Computed values

| compound | case | theory | remark | result |
|---|---|---|---|---|
| TiN(100) surface without adsorbates | one impact of a neutral 15 eV Ar atom, incident along the normal, aimed at a point 0.1 Å from the middle of the widest gap between the top atoms, on a line that passes 1.40 Å from N at the top and 1.58 Å from N at the top, slab at 0 K, depths below the host's highest atom, negative above it | r2SCAN molecular dynamics | one trajectory, not a mean | kinetic energy of the projectile (at 66.1 fs) 1.27 eV; kinetic energy of the projectile (at 85.8 fs) 3.11 eV; kinetic energy of the projectile (at 102.6 fs) 3.95 eV; kinetic energy of the projectile (at 116.6 fs) 4.10 eV; kinetic energy of the projectile (at 130.7 fs) 4.12 eV; kinetic energy of the projectile (at 144.7 fs) 4.11 eV |
| NH2/NH-terminated β-Si3N4(0001) (6.0 NH2 nm⁻², 6.0 NH nm⁻²) | band of the antisymmetric Si-N stretch of NH bonded to two Si (2 modes per cell) at the reacting site before the step N-H* + HfBr4 → N-HfBr3* + HBr, 1.5 nm² cell | r2SCAN+rVV10 | such values missed their lab check in r2SCAN+rVV10; less sure, as it couples to atoms that were held | harmonic wavenumber (intensity-weighted mean) 948 cm-1 |
| Si(100)-(2×1):F with one F per dimer Si atom | one impact of a neutral 25 eV Xe atom, incident along the normal, on a line that passes 1.31 Å from Si 2.5 Å below the top and 0.63 Å from Si 3.9 Å below the top, slab at 0 K, depths below the host's highest atom, negative above it | r2SCAN molecular dynamics | one trajectory, not a mean | kinetic energy of the projectile (at 67.5 fs) 20.54 eV; kinetic energy of the projectile (at 79.6 fs) 17.72 eV; kinetic energy of the projectile (at 96.1 fs) 11.91 eV; kinetic energy of the projectile (at 135.1 fs) 3.59 eV; kinetic energy of the projectile (at 297.1 fs) 0.12 eV; kinetic energy of the projectile (at 507.1 fs) 0.33 eV |
| unsupported (110) nanosheet of 10 cation layers taken from cubic rock-salt GaN (Fm-3m) | 2×2 cell, with 5 H2O taken up on each face per 50 Å² cell | PBEsol on r2SCAN+rVV10 geometries | the same calculation in r2SCAN+rVV10 missed its lab check | surface energy (mean of both faces, relative to the crystal and free H2O at 0 K) -2.23 J/m2 |